Calculated properties

V_O in a-In-Zn-O (In:Zn = 1:1), structure 1, 162 atoms per cell by HSE06 + transition-state theory with r2SCAN prefactors (remark: a learned potential made the glass; not checked against measurements; corrected for the glass's own relaxation) => activation energy for defect diffusion (charge +2, 100–400 °C) 1.09 eV, log₁₀(D₀ / cm² s⁻¹) for charge state +2, 100–400 °C -1.6
V_O in a-In-Ga-O (In:Ga = 1:5), structure 1, 180 atoms per cell by HISS + transition-state theory with r2SCAN prefactors (remark: a learned potential made the glass; not checked against measurements) => activation energy for defect diffusion (charge +2, 100–400 °C) 1.76 eV, log₁₀(D₀ / cm² s⁻¹) for charge state +2, 100–400 °C -1.3
V_O in a-In-Zn-O (In:Zn = 1:2), structure 6, 156 atoms per cell by HSE06 + transition-state theory with r2SCAN prefactors (remark: a learned potential made the glass; not checked against measurements; the highest saddle's energy is only estimated) => activation energy for defect diffusion (charge +2, 100–400 °C) 1.24 eV, log₁₀(D₀ / cm² s⁻¹) for charge state +2, 100–400 °C -0.8
V_O in a-In-Ga-Zn-O (In:Ga:Zn = 4:1:1), sample average by r2SCAN + transition-state theory (remark: a learned potential made the glass; not checked against measurements) => activation energy for defect diffusion (charge +2, 100–400 °C) 1.27 eV
hydrogen interstitial (H_i) in a-InGaZnO4 quenched at a rate of 270 K/ps, structure 5, 168 atoms per cell by HISS + transition-state theory with r2SCAN prefactors (remark: a learned potential made the glass; the activation energy is too high, to judge by measurements; the highest saddle's energy is only estimated) => activation energy for defect diffusion (charge +1, 100–400 °C) 1.12 eV, log₁₀(D₀ / cm² s⁻¹) for charge state +1, 100–400 °C -0.5
interstitial hydrogen in amorphous indium zinc oxide (In:Zn = 1:3), structure 1, 153 atoms per cell by HSE06 + transition-state theory with r2SCAN prefactors (remark: a learned potential made the glass; the activation energy is too high, to judge by measurements) => activation energy for defect diffusion (charge +1, 100–400 °C) 1.13 eV, log₁₀(D₀ / cm² s⁻¹) for charge state +1, 100–400 °C -1.4
H interstitial in amorphous In-Ga-Zn-O (In:Ga:Zn = 1:4:1), structure 6, 174 atoms per cell by r2SCAN + transition-state theory (remark: a learned potential made the glass; the activation energy is too high, to judge by measurements) => activation energy for defect diffusion (charge +1, 100–400 °C) 1.46 eV, log₁₀(D₀ / cm² s⁻¹) for charge state +1, 100–400 °C -0.7
interstitial H in amorphous In-Ga oxide (In:Ga = 3:1), 180-atom sample no. 1 by r2SCAN + transition-state theory (remark: a learned potential made the glass; the activation energy is too high, to judge by measurements) => activation energy for defect diffusion (charge +1, 100–400 °C) 1.34 eV, log₁₀(D₀ / cm² s⁻¹) for charge state +1, 100–400 °C -0.9
V_O in a-In-Ga-Zn-O (In:Ga:Zn = 1:2:1), structure 1, 171 atoms per cell by HISS + transition-state theory with r2SCAN prefactors (remark: a learned potential made the glass; not checked against measurements) => activation energy for defect diffusion (charge +2, 100–400 °C) 1.48 eV, log₁₀(D₀ / cm² s⁻¹) for charge state +2, 100–400 °C -1.1
interstitial hydrogen in amorphous indium gallium oxide (In:Ga = 1:2), structure 6, 180 atoms per cell by HSE06 + transition-state theory with r2SCAN prefactors (remark: a learned potential made the glass; the activation energy is too high, to judge by measurements) => activation energy for defect diffusion (charge +1, 100–400 °C) 1.16 eV, log₁₀(D₀ / cm² s⁻¹) for charge state +1, 100–400 °C -1.7
V_O in a-In-Ga-Zn-O (In:Ga:Zn = 10:1:1), structure 5, 177 atoms per cell by HSE06 (relaxed in HSE06) + transition-state theory with r2SCAN prefactors (remark: a learned potential made the glass; not checked against measurements) => activation energy for defect diffusion (charge +2, 100–400 °C) 1.28 eV, log₁₀(D₀ / cm² s⁻¹) for charge state +2, 100–400 °C -2.8
H interstitial in amorphous In-Ga-Zn-O (In:Ga:Zn = 1:1:2), structure 2, 162 atoms per cell by HISS + transition-state theory with r2SCAN prefactors (remark: a learned potential made the glass; the activation energy is too high, to judge by measurements) => activation energy for defect diffusion (charge +1, 100–400 °C) 1.18 eV, log₁₀(D₀ / cm² s⁻¹) for charge state +1, 100–400 °C -2.3
an O vacancy in amorphous In-Ga-Zn oxide (In:Ga:Zn = 3:1:2), 168-atom sample no. 1 by HISS + transition-state theory with r2SCAN prefactors (remark: a learned potential made the glass; not checked against measurements; corrected for the glass's own relaxation) => activation energy for defect diffusion (charge +2, 100–400 °C) 1.42 eV, log₁₀(D₀ / cm² s⁻¹) for charge state +2, 100–400 °C -0.4
interstitial H in amorphous In-Zn oxide (In:Zn = 2:1), 168-atom sample no. 2 by HSE06 + transition-state theory with r2SCAN prefactors (remark: a learned potential made the glass; the activation energy is too high, to judge by measurements) => activation energy for defect diffusion (charge +1, 100–400 °C) 1.36 eV, log₁₀(D₀ / cm² s⁻¹) for charge state +1, 100–400 °C -0.6
amorphous Ga2O3 with an O vacancy, structure 4, 180 atoms per cell by DD-PBE0 + transition-state theory with r2SCAN prefactors (remark: a learned potential made the glass; not checked against measurements; corrected for the glass's own relaxation; a lower path may be missing) => activation energy for defect diffusion (charge +2, 100–400 °C) 1.72 eV, log₁₀(D₀ / cm² s⁻¹) for charge state +2, 100–400 °C -0.4
interstitial hydrogen in amorphous indium gallium oxide (In:Ga = 2:1), structure 8, 180 atoms per cell by DD-PBE0 + transition-state theory with r2SCAN prefactors (remark: a learned potential made the glass; the activation energy is too high, to judge by measurements) => activation energy for defect diffusion (charge +1, 100–400 °C) 1.36 eV, log₁₀(D₀ / cm² s⁻¹) for charge state +1, 100–400 °C -1.2
interstitial H in amorphous In-Ga-Zn oxide (In:Ga:Zn = 5:1:6), 162-atom sample no. 4 by HSE06 + transition-state theory with r2SCAN prefactors (remark: a learned potential made the glass; the activation energy is too high, to judge by measurements) => activation energy for defect diffusion (charge +1, 100–400 °C) 1.00 eV, log₁₀(D₀ / cm² s⁻¹) for charge state +1, 100–400 °C -1.6
an O vacancy in amorphous In-Ga-Zn oxide (In:Ga:Zn = 2:1:3), 162-atom sample no. 6 by r2SCAN + transition-state theory (remark: a learned potential made the glass; not checked against measurements) => activation energy for defect diffusion (charge +2, 100–400 °C) 1.10 eV, log₁₀(D₀ / cm² s⁻¹) for charge state +2, 100–400 °C -1.7
V_O in a-In-Ga-Zn-O (In:Ga:Zn = 1:1:4), structure 3, 156 atoms per cell by HSE06 + transition-state theory with r2SCAN prefactors (remark: a learned potential made the glass; not checked against measurements; the highest saddle's energy is only estimated) => activation energy for defect diffusion (charge +2, 100–400 °C) 1.41 eV, log₁₀(D₀ / cm² s⁻¹) for charge state +2, 100–400 °C -1.6
interstitial hydrogen in amorphous gallium zinc oxide (Ga:Zn = 1:2), structure 5, 156 atoms per cell by HISS + transition-state theory with r2SCAN prefactors (remark: a learned potential made the glass; the activation energy is too high, to judge by measurements) => activation energy for defect diffusion (charge +1, 100–400 °C) 1.44 eV, log₁₀(D₀ / cm² s⁻¹) for charge state +1, 100–400 °C -1.8
V_O in a-In-Ga-Zn-O (In:Ga:Zn = 2:1:2), structure 2, 161 atoms per cell by r2SCAN + transition-state theory (remark: a learned potential made the glass; not checked against measurements) => activation energy for defect diffusion (charge +2, 100–400 °C) 1.31 eV, log₁₀(D₀ / cm² s⁻¹) for charge state +2, 100–400 °C -1.3
H interstitial in amorphous In-Ga-Zn-O (In:Ga:Zn = 1:3:2), structure 6, 168 atoms per cell by HISS + transition-state theory with r2SCAN prefactors (remark: a learned potential made the glass; the activation energy is too high, to judge by measurements) => activation energy for defect diffusion (charge +1, 100–400 °C) 1.15 eV, log₁₀(D₀ / cm² s⁻¹) for charge state +1, 100–400 °C -0.9
H interstitial in amorphous In-Ga-Zn-O (In:Ga:Zn = 1:3:6), structure 3, 154 atoms per cell by HISS + transition-state theory with r2SCAN prefactors (remark: a learned potential made the glass; the activation energy is too high, to judge by measurements) => activation energy for defect diffusion (charge +1, 100–400 °C) 1.34 eV, log₁₀(D₀ / cm² s⁻¹) for charge state +1, 100–400 °C -1.6
interstitial hydrogen in amorphous gallium zinc oxide (Ga:Zn = 2:1), sample average by HSE06 (relaxed in HSE06) + transition-state theory with r2SCAN prefactors (remark: a learned potential made the glass; the activation energy is too high, to judge by measurements) => activation energy for defect diffusion (charge +1, 100–400 °C) 1.21 eV
V_O in a-In-Ga-Zn-O (In:Ga:Zn = 2:1:1), structure 6, 171 atoms per cell by HISS + transition-state theory with r2SCAN prefactors (remark: a learned potential made the glass; not checked against measurements) => activation energy for defect diffusion (charge +2, 100–400 °C) 1.29 eV, log₁₀(D₀ / cm² s⁻¹) for charge state +2, 100–400 °C -2.2
interstitial hydrogen in amorphous indium gallium oxide (In:Ga = 1:1), structure 4, 180 atoms per cell by HISS + transition-state theory with r2SCAN prefactors (remark: a learned potential made the glass; the activation energy is too high, to judge by measurements) => activation energy for defect diffusion (charge +1, 100–400 °C) 1.48 eV, log₁₀(D₀ / cm² s⁻¹) for charge state +1, 100–400 °C -0.8
interstitial H in amorphous In-Zn oxide (In:Zn = 5:1), mean over samples by HISS + transition-state theory with r2SCAN prefactors (remark: a learned potential made the glass; the activation energy is too high, to judge by measurements) => activation energy for defect diffusion (charge +1, 100–400 °C) 1.30 eV
V_O in a-In-Ga-Zn-O (In:Ga:Zn = 3:1:1), structure 6, 168 atoms per cell by HISS + transition-state theory with r2SCAN prefactors (remark: a learned potential made the glass; not checked against measurements) => activation energy for defect diffusion (charge +2, 100–400 °C) 1.93 eV, log₁₀(D₀ / cm² s⁻¹) for charge state +2, 100–400 °C -0.1
H interstitial in amorphous In-Ga-Zn-O (In:Ga:Zn = 3:2:1), structure 8, 174 atoms per cell by HSE06 + transition-state theory with r2SCAN prefactors (remark: a learned potential made the glass; the activation energy is too high, to judge by measurements) => activation energy for defect diffusion (charge +1, 100–400 °C) 1.02 eV, log₁₀(D₀ / cm² s⁻¹) for charge state +1, 100–400 °C -1.9
interstitial hydrogen in amorphous gallium zinc oxide (Ga:Zn = 1:1), structure 4, 162 atoms per cell by r2SCAN + transition-state theory (remark: a learned potential made the glass; the activation energy is too high, to judge by measurements) => activation energy for defect diffusion (charge +1, 100–400 °C) 1.12 eV, log₁₀(D₀ / cm² s⁻¹) for charge state +1, 100–400 °C -1.7